Computed values

Ag2HfAs2 [P-3m1]
functional: DFT-PBEsol
N(E) within ~0.2 eV of EF: 0.148 states/eV per atom

Zr4AlSiN2 [P-6m2]
functional: r2SCAN+rVV10
N(E) within ~0.2 eV of EF: 0.374 states/eV per atom

ruthenium monoboride [P-6m2], +2% biaxial strain in the (10-10) plane, other dimensions held
functional: SG4
N(E) within ~0.2 eV of EF: 0.278 states/eV per atom
average vF: 6.493 10⁵ m/s
E(ε) − E(0): 19.66 meV per atom
average in-plane stress (tensile positive): 15.35 GPa

CaAg3B [P-6m2], on the lattice of CaPt3B
functional: hybrid DFT (HSE06)
N(E) within ~0.2 eV of EF: 0.272 states/eV per atom

SnCdSeTe [Pmn2_1]
functional: r2SCAN+rVV10
N(E) within ~0.2 eV of EF: 0.169 states/eV per atom
VRH shear modulus G: 23.72 GPa
E_Hill: 61.01 GPa
VRH Poisson's ratio: 0.286

ZrRh2Zn [Fm-3m]
functional: AM05
N(E) within ~0.2 eV of EF: 0.227 states/eV per atom
average vF: 4.736 10⁵ m/s

Ba2Pb2As2O [I4/mmm]
functional: LAK
N(E) within ~0.2 eV of EF: 0.088 states/eV per atom

Mo2Ga2C [P63/mmc]
functional: LDA+SOC
N(E) within ~0.2 eV of EF: 0.423 states/eV per atom

CoIrGe2Si2 [R-3m]
functional: r2SCAN+rVV10
N(E) within ~0.2 eV of EF: 0.357 states/eV per atom

CoPdAgIn [Pmmm], +1.5% shear strain between [001] and [010]
functional: DFT-PBEsol
remark: doubtful: it relaxed to a cell whose proportions differ from the given one's by over 8%
N(E) within ~0.2 eV of EF: 0.944 states/eV per atom
average vF: 1.975 10⁵ m/s
spin polarization around the Fermi energy: -74.21 %
maximum site-projected spin moment: 1.207 μ_B
E(ε) − E(0): 0.596 meV per atom
σ_shear: 0.828 GPa

NbNi2Al [P4/mmm], on the lattice of NbPd2Al
functional: r2SCAN+rVV10
N(E) within ~0.2 eV of EF: 0.831 states/eV per atom
average vF: 3.657 10⁵ m/s
direction-averaged Drude plasma frequency: 5.377 eV
intraband plasma energy for polarisation parallel to the basal plane: 5.767 eV
ωp ∥ c: 4.499 eV
direction-averaged ρλ: 8.235 10⁻¹⁶ Ω m²

SrZnGaN [P4/nmm]
functional: optB88-vdW
remark: doubtful
N(E) within ~0.2 eV of EF: 0.274 states/eV per atom